First-principles data

formula & space group & theory & result \\
\hline
Be1 Eu1 O5 Sm2 & No. 14 & r²SCAN & bulk modulus B 154 GPa \\
Ge1 Se4 Tl2 U1 & No. 10 & r²SCAN+rVV10 & m_h* along b 0.53 m₀ \\
C24H14O & No. 4 & r²SCAN+rVV10 & mean net atomic charge of C from Bader analysis 0.00 e; mean net atomic charge of H from Bader analysis 0.09 e; mean net atomic charge of O from Bader analysis -1.18 e \\
Mo2 Nb1 V6 & No. 12 & r²SCAN & Mo NQCC (absolute value) 1.22 MHz; highest nuclear quadrupole resonance frequency of molybdenum 0.340 MHz \\
As2 Ca1 Zn2 & No. 164 & r²SCAN & Zn 3d PDOS per atom integrated over occupied states 10; Zn 3d-band center vs. VBM (occupied states) -7.51 eV; As 4s PDOS per atom integrated over occupied states 1.8; As 4s-band center vs. VBM (occupied states) -11.16 eV; As 4p PDOS per atom integrated over occupied states 4.8; As 4p-band center vs. VBM (occupied states) -2.87 eV \\
Ba1 Cu1 Mg2 S4 & No. 63 & r²SCAN & average Bader volume per Ba atom 25.0 Å³; average Bader volume per Cu atom 12.0 Å³; average Bader volume per Mg atom 6.0 Å³; average Bader volume per S atom 29.1 Å³ \\
BaRh3BAs & Cmcm & r²SCAN & intensity reflection coefficient at 450 nm 45 %; intensity reflection coefficient at 550 nm 51 %; intensity reflection coefficient at 633 nm 51 %; intensity reflection coefficient at 650 nm 51 % \\
Sr3LaTe4 & Cmmm & r²SCAN+rVV10 & fraction of daylight transmitted by a 10-nm-thick film 90 %; hyperbolic bandwidth 0.00 eV; avg. Im ε_inter for λ from 800 to 2500 nm 1.1 \\
C18H16CdN14O2 & No. 2 & r²SCAN+rVV10 & shortest O–H distance 0.98 Å; shortest C–H distance 1.08 Å; shortest N–N distance 1.30 Å; shortest C–N distance 1.31 Å; shortest C–C distance 1.38 Å; shortest Cd–N distance 2.31 Å \\
Bi2 Cs1 In2 & No. 139 & r²SCAN+rVV10 & Cs 5p PDOS per atom integrated over occupied states 6.0; centroid of the occupied Cs 5p PDOS (E_F = 0) -10.11 eV; In 5s PDOS per atom integrated over occupied states 1.3; centroid of the occupied In 5s PDOS (E_F = 0) -5.16 eV; In 5p PDOS per atom integrated over occupied states 1.7; Bi 6s PDOS per atom integrated over occupied states 1.7 \\
Ca2 Ru1 Sn3 & No. 194 & r²SCAN & formation energy per atom -0.48 eV per atom \\
As1 Ge1 Te1 & No. 52 & r²SCAN+rVV10 & bulk modulus B 22 GPa \\
Ca1 N2 Si1 & No. 14 & r²SCAN & C11 161 GPa; C12 79.5 GPa; C13 73.3 GPa; C22 189 GPa; C23 132 GPa; C33 191 GPa \\
Br2 Pd1 S4 Se2 & No. 2 & r²SCAN+rVV10 & Pd 4d PDOS per atom integrated over occupied states 8.9; Pd 4d-band center vs. VBM (occupied states) -2.23 eV; Se 4p PDOS per atom integrated over occupied states 3.8; S 3p PDOS per atom integrated over occupied states 4.1; Br 4p PDOS per atom integrated over occupied states 5.4; Br 4p-band center vs. VBM (occupied states) -2.01 eV \\
Be8 Re3 Ta1 & No. 156 & r²SCAN & calculated E_gap with SO coupling 0.00 eV \\
La1 Mg1 Sb2 & No. 129 & r²SCAN+rVV10 & incompressibility K 54.3 GPa \\